GFN1-xTB (tight binding) predicts that Ga4PAs2Bi (Amm2) has a volume of 26.9 Å³/atom. HSE06 gives MnFe2Al3 (P4/mmm, #123) a volume of 12.8 Å³/atom.